Simulation summary

Zn7Cu2Ni2 (Imm2, orthorhombic) / r²SCAN / field gradient Vzz (Ni) 1.07 ×10²¹ V/m² / field gradient's asymmetry (Ni) 0.95 / quadrupole coupling size (Ni) 4.18 MHz / highest NQR line (Ni) 2.38 MHz
InZnPd2 (P4/mmm, tetragonal) / r²SCAN / field gradient Vzz (Pd) 1.35 ×10²¹ V/m² / field gradient's asymmetry (Pd) 0.00 / quadrupole coupling size (Pd) 21.5 MHz / highest NQR line (Pd) 6.46 MHz / field gradient Vzz (Zn) 0.16 ×10²¹ V/m² / field gradient's asymmetry (Zn) 0.00
CeAgKCl6 (P-31c, trigonal) / r2SCAN+rVV10 / field gradient Vzz (Cl) -4.18 ×10²¹ V/m² / field gradient's asymmetry (Cl) 0.04 / quadrupole coupling size (Cl) 8.26 MHz / highest NQR line (Cl) 4.13 MHz
CsAgB2F8 (R-3, rhombohedral) / r²SCAN / field gradient Vzz (Cs) 1.48 ×10²¹ V/m² / field gradient's asymmetry (Cs) 0.00 / quadrupole coupling size (Cs) 0.123 MHz / highest NQR line (Cs) 0.026 MHz / field gradient Vzz (Ag) 0.65 ×10²¹ V/m² / field gradient's asymmetry (Ag) 0.00
BaMg3Zn (P21/m) / r²SCAN / field gradient Vzz (Ba) -1.04 ×10²¹ V/m² / field gradient's asymmetry (Ba) 0.75 / quadrupole coupling size (Ba) 5.93 MHz / highest NQR line (Ba) 3.23 MHz / field gradient Vzz (Zn) 2.62 ×10²¹ V/m² / field gradient's asymmetry (Zn) 0.13
RuRb2Cl2F4 (C2/m, monoclinic) / r2SCAN+rVV10 / field gradient Vzz (Rb) 2.05 ×10²¹ V/m² / field gradient's asymmetry (Rb) 0.57 / quadrupole coupling size (Rb) 6.62 MHz / highest NQR line (Rb) 3.49 MHz / field gradient Vzz (Ru) 19.7 ×10²¹ V/m² / field gradient's asymmetry (Ru) 0.10
Pd4La3 (R-3, rhombohedral) / r²SCAN / field gradient Vzz (La) -5.98 ×10²¹ V/m² / field gradient's asymmetry (La) 0.85 / quadrupole coupling size (La) 29.8 MHz / highest NQR line (La) 5.90 MHz
CrIn3O6 (P21/c, monoclinic) / r2SCAN+U / field gradient Vzz (Cr) 3.53 ×10²¹ V/m² / field gradient's asymmetry (Cr) 0.64 / quadrupole coupling size (Cr) 12.8 MHz / highest NQR line (Cr) 6.82 MHz
La3CsCCl6 (C2/m, monoclinic) / r2SCAN+rVV10 / field gradient Vzz (Cs) -1.91 ×10²¹ V/m² / field gradient's asymmetry (Cs) 0.50 / quadrupole coupling size (Cs) 0.158 MHz / highest NQR line (Cs) 0.033 MHz / field gradient Vzz (C) -1.78 ×10²¹ V/m² / field gradient's asymmetry (C) 0.16
trigonal tetrasodium uranyl tricarbonate / r²SCAN / field gradient Vzz (U) 93.6 ×10²¹ V/m² / field gradient's asymmetry (U) 0.00 / field gradient Vzz (C) 3.94 ×10²¹ V/m² / field gradient's asymmetry (C) 0.35
Ni6Sr2B (Fm-3m, cubic) / r²SCAN / field gradient Vzz (Sr) 0.00 ×10²¹ V/m² / field gradient Vzz (Ni) -0.40 ×10²¹ V/m² / field gradient's asymmetry (Ni) 0.00 / quadrupole coupling size (Ni) 1.55 MHz / highest NQR line (Ni) 0.774 MHz / field gradient Vzz (B) 0.00 ×10²¹ V/m²
WGd3B7 (Cmcm, orthorhombic) / r²SCAN / field gradient Vzz (W) 21.6 ×10²¹ V/m² / field gradient's asymmetry (W) 0.02
V2NpCsO8 (C2/m, monoclinic) / r2SCAN+U / field gradient Vzz (Cs) -2.38 ×10²¹ V/m² / field gradient's asymmetry (Cs) 0.31 / quadrupole coupling size (Cs) 0.197 MHz / highest NQR line (Cs) 0.042 MHz / field gradient Vzz (V) 2.69 ×10²¹ V/m² / field gradient's asymmetry (V) 0.97
C10H14Cl4CoN4 (C2/c, monoclinic) / r2SCAN+rVV10 / field gradient Vzz (Co) 2.54 ×10²¹ V/m² / field gradient's asymmetry (Co) 0.71 / quadrupole coupling size (Co) 25.8 MHz / highest NQR line (Co) 5.24 MHz
Sr2CaS3 (P-3m1) / r2SCAN+rVV10 / field gradient Vzz (Sr) -0.72 ×10²¹ V/m² / field gradient's asymmetry (Sr) 0.00 / quadrupole coupling size (Sr) 5.32 MHz / highest NQR line (Sr) 0.886 MHz / field gradient Vzz (Ca) 0.50 ×10²¹ V/m² / field gradient's asymmetry (Ca) 0.00
Cu4Ho3Ge4 (Immm, orthorhombic) / r²SCAN / field gradient Vzz (Cu) -1.73 ×10²¹ V/m² / field gradient's asymmetry (Cu) 0.73 / quadrupole coupling size (Cu) 9.21 MHz / highest NQR line (Cu) 4.99 MHz
ZnY2Te4 (Pnma, orthorhombic) / r2SCAN+rVV10 / field gradient Vzz (Zn) 0.45 ×10²¹ V/m² / field gradient's asymmetry (Zn) 0.54 / quadrupole coupling size (Zn) 1.33 MHz / highest NQR line (Zn) 0.378 MHz
TaLi2NaSe4 (P-42m, tetragonal) / r2SCAN+rVV10 / field gradient Vzz (Se) -1.46 ×10²¹ V/m² / field gradient's asymmetry (Se) 0.86
Rh2Nb2Ta7 (P-1, triclinic) / r²SCAN / field gradient Vzz (Nb) -4.52 ×10²¹ V/m² / field gradient's asymmetry (Nb) 0.18 / quadrupole coupling size (Nb) 35.0 MHz / highest NQR line (Nb) 5.81 MHz / field gradient Vzz (Rh) -1.36 ×10²¹ V/m² / field gradient's asymmetry (Rh) 0.83
Ga3Ag4 (R-3, rhombohedral) / r²SCAN / field gradient Vzz (Ga) 5.91 ×10²¹ V/m² / field gradient's asymmetry (Ga) 0.36 / quadrupole coupling size (Ga) 24.4 MHz / highest NQR line (Ga) 12.5 MHz
Ga2Mo3TiC2 (P3m1, trigonal) / r²SCAN / field gradient Vzz (Ti) 2.45 ×10²¹ V/m² / field gradient's asymmetry (Ti) 0.00 / quadrupole coupling size (Ti) 14.6 MHz / highest NQR line (Ti) 3.13 MHz
TbCrTeO6 (P-31c) / r2SCAN+U / field gradient Vzz (O) 9.71 ×10²¹ V/m² / field gradient's asymmetry (O) 0.70 / quadrupole coupling size (O) 6.01 MHz / highest NQR line (O) 1.67 MHz
Ca5Si2P (I4/mcm, tetragonal) / r²SCAN / field gradient Vzz (Si) 3.61 ×10²¹ V/m² / field gradient's asymmetry (Si) 0.40 / field gradient Vzz (P) 0.75 ×10²¹ V/m² / field gradient's asymmetry (P) 0.00
ZrPa2Na3Te6 (C2/m, monoclinic) / r2SCAN+rVV10 / field gradient Vzz (Zr) -2.43 ×10²¹ V/m² / field gradient's asymmetry (Zr) 0.27 / quadrupole coupling size (Zr) 10.3 MHz / highest NQR line (Zr) 3.05 MHz